DFT results

proton dissociation step [Pt(NH$_3$)$_3$(H$_2$O)]^2+ <=> [Pt(NH$_3$)$_3$(OH)]^+ + H^+ in water by r2SCAN-D4/SMD//B3LYP-D4 with no outer waters and a literature proton hydration energy (remark: the same calculation in ωB97M-V/SMD missed its lab check; the method's mean absolute error on like measurements is 4.0 log units) → pKa at 25 °C 3.7